At the DFT-PBEsol level, C$_{3}$Si (P-4m2, no. 115) (-1% (001) biaxial strain) shows a perpendicular strain ε$_{⊥}$ along the (001) normal of 0.420 %. At the DFT-r2SCAN level, LaRhGe$_{3}$ (I4mm, no. 107) (+2% (001) biaxial strain) shows a perpendicular strain ε$_{⊥}$ along the (001) normal of -1.752 %. According to DFT-r2SCAN, In$_{2}$AsN (P-4m2, no. 115) (-1% (001) biaxial strain) has a perpendicular strain ε$_{⊥}$ along the (001) normal of 1.333 %. At the DFT-PBEsol level, α-LiFeO2-type LiInO$_{2}$ (-3% (001) biaxial strain) shows a perpendicular strain ε$_{⊥}$ along the (001) normal of 6.428 %. At the DFT-PBEsol level, xenotime-type ScPO$_{4}$ (+1% (001) biaxial strain) shows a perpendicular strain ε$_{⊥}$ along the (001) normal of -0.563 %. According to DFT-PBEsol, ordered CsPbCl$_{1.5}$Br$_{1.5}$ (P-4m2, no. 115) (+1% (001) biaxial strain) has a perpendicular strain ε$_{⊥}$ along the (001) normal of -0.260 %. According to DFT-PBEsol, NbAs (I4$_{1}$md, no. 109) (-1% (001) biaxial strain) has a perpendicular strain ε$_{⊥}$ along the (001) normal of 1.084 %. According to DFT-PBE, Cu2Sb (P4/nmm) (-0.75% biaxial strain in the (001) plane) has a perpendicular strain ε$_{⊥}$ along the (001) normal of 0.643 %. According to DFT-PBEsol, CuAgAl$_{2}$Se$_{4}$ (I-4, no. 82) (+1% (001) biaxial strain) has a perpendicular strain ε$_{⊥}$ along the (001) normal of -1.361 %. According to DFT-PBE, LaCuOSe (P4/nmm, no. 129) (+2% (001) biaxial strain) has a perpendicular strain ε$_{⊥}$ along the (001) normal of -2.262 %. At the DFT-PBE level, pre-perovskite PbTiO$_{3}$ (+1.5% (001) biaxial strain) shows a perpendicular strain ε$_{⊥}$ along the (001) normal of -0.752 %. At the DFT-r2SCAN level, NaMnVF6 (P42nm) (-0.5% biaxial strain in the (001) plane) shows a perpendicular strain ε$_{⊥}$ along the (001) normal of 0.400 %. At the DFT-r2SCAN level, Cr2ZrCN2 (I4mm) (-2.4% biaxial strain in the (001) plane) shows a perpendicular strain ε$_{⊥}$ along the (001) normal of 1.046 %. At the DFT-PBEsol level, tetragonal MgF$_{2}$ (-2.4% (001) biaxial strain) shows a perpendicular strain ε$_{⊥}$ along the (001) normal of 1.675 %. At the DFT-PBEsol level, Zn4ZrP2As2 (P4/mmm) (+2% biaxial strain in the (001) plane) shows a perpendicular strain ε$_{⊥}$ along the (001) normal of -1.197 %. At the DFT-PBEsol level, tetragonal SrZrO3 (I4/mcm) (-1.2% biaxial strain in the (001) plane) shows a perpendicular strain ε$_{⊥}$ along the (001) normal of 0.643 %.